r²SCAN predicts that Pd2MgY (space group Fm-3m) has a wavelength of the reflectance dip of 410 nm and a reflectivity at the bottom of the spectral dip of 27 %.
r²SCAN gives SrYAu (space group P4/nmm) a wavelength of the reflectance dip of 480 nm and a reflectivity at the bottom of the spectral dip of 34 %.
r²SCAN predicts that Al3AuSc2 (space group R-3m) has a wavelength of the reflectance dip of 390 nm and a reflectivity at the bottom of the spectral dip of 39 %.
r²SCAN gives ordered Mn2NiGe0.5Si0.5 (space group P-4m2) a wavelength of the reflectance dip of 560 nm and a reflectivity at the bottom of the spectral dip of 48 %.
r2SCAN+rVV10 predicts that CaLa2As3 (space group P-3m1) has a wavelength of the reflectance dip of 540 nm and a reflectivity at the bottom of the spectral dip of 22 %.
r²SCAN predicts that Ti4Rh5Zn (space group P4/mmm) has a wavelength of the reflectance dip of 620 nm and a reflectivity at the bottom of the spectral dip of 44 %.
r²SCAN predicts that HfInBa2O6 (space group Fm-3m) has a wavelength of the reflectance dip of 700 nm and a reflectivity at the bottom of the spectral dip of 0.0 %.
r2SCAN+rVV10 predicts that ScYSr2Se4 (space group P2/m) has a wavelength of the reflectance dip of 540 nm and a reflectivity at the bottom of the spectral dip of 6 %.
r²SCAN gives NbSc3N4 (space group Cmmm) a wavelength of the reflectance dip of 530 nm and a reflectivity at the bottom of the spectral dip of 12 %.
r²SCAN gives Ti3Zr3Ge2Si (space group P-62m) a wavelength of the reflectance dip of 480 nm and a reflectivity at the bottom of the spectral dip of 39 %.
r²SCAN predicts that CaY2Au6 (space group P6/mmm) has a wavelength of the reflectance dip of 390 nm and a reflectivity at the bottom of the spectral dip of 27 %.
r²SCAN gives Ga2Ag5Mg4 (space group P2/m) a wavelength of the reflectance dip of 720 nm and a reflectivity at the bottom of the spectral dip of 74 %.
r²SCAN predicts that SrPtN (space group P42/mmc) has a wavelength of the reflectance dip of 400 nm and a reflectivity at the bottom of the spectral dip of 19 %.
r²SCAN gives In6Au3Sr2 (space group P-62m) a wavelength of the reflectance dip of 440 nm and a reflectivity at the bottom of the spectral dip of 58 %.
r²SCAN gives AgRu2Hf3 (space group P4/mmm) a wavelength of the reflectance dip of 410 nm and a reflectivity at the bottom of the spectral dip of 40 %.
r²SCAN predicts that InCu3Y4 (space group R-3m) has a wavelength of the reflectance dip of 490 nm and a reflectivity at the bottom of the spectral dip of 38 %.